bare Ru(0001), reaction C2F3O2* + H2O → CF3COOH + OH* at a full inhibitor layer of CF3COOH (bound by CF3COOH → C2O2F3* + ½ H2; 6.3 per nm²), 1.57 nm² cell, gas at 10 Pa; transition-state theory on optB88-vdW//r²SCAN+rVV10 (remark: r2SCAN+rVV10 missed its lab check on layers' densities and losses); Arrhenius activation energy of the surface reaction starting from the adsorbed state at 250 °C: 1.11 eV; log10[k(250 °C)/s⁻¹] for the adsorbed precursor state reacting: 2.3; log10 k$_r$ (reverse reaction, k$_r$ in s⁻¹) at 250 °C: 11.5; log10 γ (γ = reaction probability per collision) at 250 °C: -5.5
a-SiO$_2$ with an OH site density of 4.1 sites/nm², reaction O-H* + AlHMe2 → O-AlHMe* + CH4 (AlHMe2 = hydridodimethylaluminium) at a full inhibitor layer of (dimethylamino)trimethylsilane (bound by SiMe3(NMe2) + H* → SiC3H9* + C2H7N; 2.8 per nm²), less one molecule per cell,, 1.45 nm² cell, gas at 10 Pa; transition-state theory on HSE06-D3(BJ)//r²SCAN+rVV10 (remark: not checked against measurements; one patch of a glass that a learned potential made; the slab has a lower form; with estimated vibrations); log10 of the net rate per site in s⁻¹ at 150 °C, ignoring competing reactions: 1.5; log10 of the net rate per site in s⁻¹ at 250 °C, ignoring competing reactions: 0.9; log10 of the net rate per site in s⁻¹ at 350 °C, ignoring competing reactions: 0.5
hydroxylated monoclinic HfO2(-111), with 2.3 terminal OH and 2.3 bridging OH per nm², reaction BuSH → SBu* + H* (by S-H scission; BuSH = butanethiol), 1.31 nm² cell, gas at 10 Pa; transition-state theory on ωB97M-V//r²SCAN+rVV10 (remark: r2SCAN+rVV10 missed its lab check on sticking probabilities; the product can fall back, so it assumes a further step that takes 1 s; with estimated vibrations); log10 of the net rate per site in s⁻¹ at 150 °C, ignoring competing reactions: -1.1; log10 of the net rate per site in s⁻¹ at 250 °C, ignoring competing reactions: -3.2; log10 of the net rate per site in s⁻¹ at 350 °C, ignoring competing reactions: -5.0; log10 of the net rate per site in s⁻¹ at 450 °C, ignoring competing reactions: -6.3
H/O/TiN(111) with a full O layer on the next-layer N sites and an H:O ratio of 1:3, H sitting on O, reaction O-H* + Hf(OiPr)4 → O-Hf(OiPr)3* + iPrOH (Hf(OiPr)4 = tetraisopropoxohafnium), 1.62 nm² cell; r²SCAN+rVV10 (remark: this method missed its lab check on barriers; a lower path may exist); ΔE‡ (from the adsorbed state): 0.11 eV; E$_{TS}$ relative to the separated reactants: -2.75 eV
pristine Cu(111), reaction [C4H3S]* + Ru(tmm)(CO)3 → [C4H3S]Ru(tmm)(CO)2* + CO (Ru(tmm)(CO)3 = tricarbonyl(trimethylenemethane)ruthenium) at a full inhibitor layer of thiophene (bound by thiophene → C4H3S* + ½ H2; 4.7 per nm²), less one molecule per cell,, 1.48 nm² cell, gas at 10 Pa; transition-state theory on r²SCAN+rVV10 (remark: not checked against measurements; an unconfirmed saddle; with estimated vibrations); Arrhenius activation energy of the surface reaction starting from the adsorbed state at 250 °C: 1.87 eV; log₁₀ of the Arrhenius prefactor for the surface reaction starting from the adsorbed state, in s⁻¹, at 250 °C: 12.6; log10[k(250 °C)/s⁻¹] for the adsorbed precursor state reacting: -5.4; log10 k$_r$ (reverse reaction, k$_r$ in s⁻¹) at 250 °C: 7.2; log10 γ (γ = reaction probability per collision) at 250 °C: -18.8
bare W(110), reaction MoCl5 → MoCl4* + Cl* at a full inhibitor layer of (dimethylamino)dimethyl(3,3,3-trifluoropropyl)silane (bound by SiMe2(C2H4CF3)(NMe2) → SiC6H13NF3* + CH3*; 1.3 per nm²), less one molecule per cell,, 1.48 nm² cell; r²SCAN+rVV10 (remark: an unconfirmed saddle); Mo–Cl distance of the forming or breaking bond in the activated complex: 2.41 Å; Mo–W distance of the forming or breaking bond in the activated complex: 3.86 Å; Cl–W distance of the forming or breaking bond in the activated complex: 3.61 Å